Simulation summary

DFT-r2SCAN predicts that Cd4Be3Si3O12Se in P-43n has a maximum longitudinal piezoelectric modulus e of 0.22 C m⁻², a maximum d33 over all directions of 2.2 pC/N, a maximum shear piezoelectric coefficient d of 3.8 pC/N, a hydrostatic d coefficient magnitude of 0.0 pC/N, an effective g33 along the optimum direction of 32.3 mV m/N and a maximum piezoelectric coupling k² for the thickness mode of 0.4 %.
DFT-r2SCAN predicts that MgPd5P in P4/mmm has an a-axis plasma energy of 3.9 eV and a c-axis plasma frequency of 4.7 eV.
DFT-r2SCAN predicts that Sr3SmRhO6 in R-3c (at 300 K) has a median mean free path (MFP) of heat-conducting phonons of 28 nm, a median speed of heat-carrying phonons of 2.9 km/s and a median τ of heat-carrying phonons of 7.8 ps.
DFT-r2SCAN predicts that orthorhombic cobalt diselenide (remark: without LO-TO splitting) has a highest optical phonon frequency at Γ of 248 cm⁻¹.
r²SCAN+U and HSE06 predicts that SrCr2F6 in C2/m has a static εr of 6.5.
DFT-r2SCAN gives Ca3P6O6N8 in P-3 an atomic volume of 11.5 A^3/atom.
DFT-r2SCAN gives Sm4N2S3 in C2/m (at 600 K) a κph ∥ a of 2.5 W/(m·K), a b-axis lattice thermal conductivity of 5.2 W/(m·K) and a lattice part of the thermal conductivity along c of 2.8 W/(m·K).
DFT-r2SCAN predicts that B2 FeCo (at 600 K) has a 3rd-order/2nd-order force ratio in percent for thermal displacements with classical statistics of 16, a 4ph percentage of the scattering rate of heat-carrying modes of 32 and an off-diagonal contribution to lattice thermal conductivity in percent of 0.00.